Simulation summary

| Formula | Symmetry | System | Method | Remark | Result |
|---|---|---|---|---|---|
| Mo₂W₂S₇Te | P3m1, trigonal | - | revTPSS | - | theoretical lowest direct band-gap energy E_dir 1.020 eV |
| rhombohedral perovskite LaCuO₃ | - | - | revTPSS | - | DOS near E_F (about ±0.2 eV) 0.262 states/eV per atom |
| C₁₀H₁₀Br₆IN₂P | C2/m, monoclinic | - | SOGGA | doubtful | orientationally averaged effective hole mass (harmonic average) 1.320 mₑ |
| rhombohedral BiAlO₃ | R3c, rhombohedral | - | PBEsol | - | orientationally averaged effective hole mass (harmonic average) 1.572 mₑ |
| C₁₈H₁₀O₂ | P2₁/c, monoclinic | - | r2SCAN+D3(BJ) | - | ΔE_f -0.12 eV/atom |
| WCu₇ | Fm3̄m, cubic | on the lattice of WRh7 | PBEsol | - | arithmetic mean of the Voigt and Reuss shear moduli 38.74 GPa; isotropic Young's modulus in the Voigt–Reuss–Hill (VRH) scheme 101.1 GPa; c11 116.9 GPa; c12 70.85 GPa; c44 54.89 GPa; isotropic Poisson ratio (VRH) 0.305 |
| BeMg₃S₂Se₂ | R3m, rhombohedral | -2.25% biaxial strain in the (10-10) plane | r2SCAN | - | orientationally averaged effective hole mass (harmonic average) 0.674 mₑ; energy relative to the unstrained structure 2.794 meV per atom; average in-plane stress (tensile positive) -0.676 GPa |
| Mg₂Ge₅ZnO₈ | P4mm, tetragonal | at 1.5 GPa | rev-vdW-DF2 | - | median optical excitation energy 5.039 eV |
| VMnFe₄ | F4̄3m, cubic | - | BEEF-vdW | doubtful | ΔE_f 0.01 eV/atom |
| Ca₄Zr₃O₁₀ | I4/mmm, tetragonal | on the lattice of Sr4Zr3O10 | HSE06 | - | strong-absorption edge at α = 10 × 10⁴ cm⁻¹ 5.695 eV; spectral reflectance at 589 nm 10.58 %; real refractive index (589 nm) 1.964; 589 nm extinction coefficient 0.000; real refractive index (193 nm) 2.765; 193 nm extinction coefficient 0.558 |
| corundum-type In₂O₃ | - | +2.25% shear strain between [1-100] and [11-20] | HSE06 | - | avg. NN distance r_NN 2.122 Å; distance from oxygen to the closest atom in its first coordination shell 2.119 Å; distance from O to its farthest first-shell neighbor 2.272 Å |
| BaZnGa₂ | Cmcm, orthorhombic | - | MACE-MPA-0 (machine-learned potential) | - | lowest q = 0 optical phonon frequency ν_opt (minus sign if imaginary) 54.14 cm^-1 |
| La₃Si₂ | P4/mbm, tetragonal | on the lattice of Pu3Si2 | HSE06 | - | DOS near E_F (about ±0.2 eV) 0.842 states/eV per atom |
| Zn₂Al₂SiGeO₈F₂ | C2, monoclinic | - | HSE06 | - | ΔE_f -2.48 eV/atom |
| Na₂ThSb₂ | P3̄m1, trigonal | - | MACE-MPA-0 (machine-learned potential) | - | compression modulus 41 GPa |
| B₄P₃As | P3m1, trigonal | +1.2% shear strain between [11-20] and [1-100] | r2SCANh | - | theoretical bandgap energy 1.47 eV |
| TaTi₃C₂Si₂ | Pmm2, orthorhombic | at 9 GPa | r2SCAN | doubtful: the average over energy may be far from the value at the Fermi level itself, and can even change the other way | DOS near E_F (about ±0.2 eV) 0.482 states/eV per atom |
| HfTa₂Co₃Zn₆ | Cmm2, orthorhombic | - | PET-OMat-S (machine-learned potential) | - | V/N 14.6 Å3/atom |
| C10H4Bi2S2 | P21/c | +1% biaxial strain in the (001) plane | SG4 | - | DOS near E_F (about ±0.4 eV) 0.099 states/eV per atom |
| LaFBr₂ | R3m, rhombohedral | on the lattice of LaFI2 | HSE06+D3 | doubtful | average electron effective mass 1.22 mₑ |
| HfZrTiRuN₄ | P2/m, monoclinic | +4.5% biaxial strain in the (001) plane | r2SCAN | - | lattice constant a 5.437 Å; lattice constant b 3.354 Å; unit-cell edge length c 5.315 Å; density 8.758 g/cm³; avg. NN distance r_NN 2.216 Å; distance from ruthenium to the closest atom in its first coordination shell 2.241 Å |
| FePd₇ | Fm3̄m, cubic | +2.25% biaxial strain in the (110) plane, other dimensions held | SevenNet-0 (machine-learned potential) | - | energy relative to the unstrained structure 16.81 meV per atom; average in-plane stress (tensile positive) 7.501 GPa |
| In₂ScAlO₆ | C2/m, monoclinic | - | HSE06 | - | theoretical bandgap energy 3.24 eV |
| KMnBiCl₆ | P312, trigonal | spins alternating (10-11) planes | PBEsol | - | maximum atom-resolved spin moment 4.406 μB; energy difference ΔE with respect to the ferromagnetically initialised state -1.58 meV per Mn atom |
| Rh₂Co₈Ni | C2/m, monoclinic | - | r2SCAN+rVV10 | - | theoretical bandgap energy 0.00 eV |
| RbKC₂O₂ | Cmcm, orthorhombic | - | LDA | doubtful | orientationally averaged effective hole mass (harmonic average) 2.547 mₑ |
| Zr₆MnSn₂ | P6̄2m, hexagonal | - | PBEsol | without LO-TO splitting | highest-frequency Γ mode without LO–TO splitting 212 cm^-1 |
| Mg6MnAs2 | P-62c | - | PBEsol | not the ground state | density 3.246 g/cm³; avg. NN distance r_NN 2.805 Å; lattice constant a 7.546 Å; unit-cell edge length c 7.275 Å |
| V₂IrRh | Cmmm, orthorhombic | +1.8% shear strain between [100] and [001] | r2SCAN | - | DOS near E_F (about ±0.2 eV) 0.535 states/eV per atom; energy relative to the unstrained structure 1.038 meV per atom; τ 1.360 GPa |
| MoAu3Ni | C2/c | on the lattice of MoPt3Ni | PBEsol | - | DOS near E_F (about ±0.2 eV) 0.923 states/eV per atom |
| HfTaVN3 | P3m1 | - | WC | - | V/N 10.2 Å3/atom |
| Zn3STe2 | P3m1 | +1% uniaxial strain along [1-100], other dimensions held | PBEsol | doubtful: the gap is so narrow that the bands may be inverted | average electron effective mass 0.11 mₑ |